DFT results

| Crystal | Symmetry | Method | Result |
|---|---|---|---|
| RbBaPuBr₆ | P3̄1c | r2SCAN+U | quadrupole coupling size (Ba) 26.8 MHz; highest NQR line (Ba) 13.4 MHz; field gradient Vzz (Br) 7.91 ×10²¹ V/m²; field gradient's asymmetry (Br) 0.84; quadrupole coupling size (Br) 59.0 MHz; highest NQR line (Br) 32.8 MHz |
| NaGaUO₅ | C2/c | r2SCAN | quadrupole coupling size (Ga) 10.2 MHz; highest NQR line (Ga) 5.69 MHz; field gradient Vzz (U) -8.19 ×10²¹ V/m²; field gradient's asymmetry (U) 0.84 |
| NiB | Pnma | r2SCAN | quadrupole coupling size (B) 0.402 MHz; highest NQR line (B) 0.216 MHz |
| RbCrP₂O₅S₂ | C2 | r2SCAN | quadrupole coupling size (S) 26.1 MHz; highest NQR line (S) 14.1 MHz |
| Sr3TcN3 | R-3 | r2SCAN | quadrupole coupling size (Tc) 9.32 MHz; highest NQR line (Tc) 1.55 MHz; field gradient Vzz (N) -1.40 ×10²¹ V/m²; field gradient's asymmetry (N) 0.31; quadrupole coupling size (N) 0.694 MHz; highest NQR line (N) 0.574 MHz |
| CoIn₂TeO₈ | Cmmm | r2SCAN+U | quadrupole coupling size (In) 58.3 MHz; highest NQR line (In) 9.60 MHz; field gradient Vzz (Te) 3.97 ×10²¹ V/m²; field gradient's asymmetry (Te) 0.13 |
| LiNO₂·H₂O | P2₁/c | r2SCAN+rVV10 | quadrupole coupling size (N) 5.65 MHz; highest NQR line (N) 4.67 MHz |
| CuC₁₂N₄H₈Br₂ | P1̄ | r2SCAN+rVV10 | quadrupole coupling size (Br) 207 MHz; highest NQR line (Br) 103 MHz |